Simulation summary

formula  symmetry  case  theory  remark  result
Ir  Fm-3m  dissolved Sc  optB86b-vdW on r2SCAN geometries  the same calculation in r2SCAN missed its lab check on differences between solutes  equilibrium activation energy of diffusion by vacancies, from its most stable site 4.24 eV
gas-phase proton-transfer reaction BClI₂ + HI → BI₃ + HCl  -  -  ωB97M-V//ωB97X-D3(BJ)  -  Eckart tunneling factor at the highest transition state (100 °C) 1.9; Eckart tunneling factor at the highest transition state (200 °C) 1.5; Eckart tunneling factor at the highest transition state (300 °C) 1.3; Eckart tunneling factor at the highest transition state (400 °C) 1.2
freestanding Hf₀.₅Zr₀.₅O₂ membrane with (101) faces and 6 cation layers, derived from the tetragonal P42/nmc polymorph  -  indexed on a 3.6 × 3.6 × 5.2 Å cell, Hf and Zr in alternate planes, with 2 H2O taken up on each face, doped with 1 Si for Hf per 45 Å² cell, dopants in the outermost cation layer at the face with the higher vacuum level before doping  LDA on r2SCAN+rVV10 geometries  the same calculation in r2SCAN+rVV10 missed its lab check  segregation energy from the film's middle (negative if favorable) -0.342 eV per Si
one HCl molecule on free-standing monolayer h-BN with a triangular 16-atom hole (ten B and six N) whose 12 rim atoms are replaced by O  -  transition state for passage through the defect, whose two faces differ after relaxation, one taken as the upper  r2SCAN+rVV10  -  widening of the opening (mean in-plane move of the nearest atoms away from the guest) 0.00 Å; largest displacement of an atom of the sheet 0.02 Å; deformation energy of the sheet 0.01 eV; net spin moment 0.00 μB
hexagonal La₂O₃(0001) hydroxylated to 10.0 OH groups/nm²  -  O atom (in C2H3O2; bonded to C, and to La of the surface; accepting an H bond from O; one of 2 alike) of reacted acetic acid (split into C2H3O2 (on La) and H (on O)), surface coverage 0.83 nm⁻²  r2SCAN ΔSCF on r2SCAN+rVV10 geometries  its lab check passed, but had no case like this; one of several forms of this termination; the surface is metastable, as it has a lower form; the substrate's O line converged slowly; other products may be lower  initial-state part of the O 1s shift (relative to the substrate's own line) 1.74 eV
SiH3CH3 adsorbed on Si-terminated NbSi2(10-12) precovered with 7.8 CH3 per nm²  -  1.53 nm² cell  rev-vdW-DF2  the surface itself rearranges; may include a further rebuilding of the surface  net Bader charge on the adsorbate 0.00 e; work function change on adsorption 0.04 eV; highest harmonic wavenumber of the adsorbate 3024 cm-1
single Co adatom on Ru(0001) with Ti in a quarter of its top layer  -  -  r2SCAN+rVV10  not checked against measurements; the added element's arrangement is assumed  hopping diffusion barrier in the easiest direction 0.646 eV
rhombohedral O6 Pb2 Ti1 Zr1  R3m  Cr interstitial  DD-RSH-CAM  a lower state may be missing; less sure for a partly filled d or f shell; this method missed its lab check  transition level above valence band (+2/+1) 3.10 eV; transition level below conduction band (+2/+1) 1.32 eV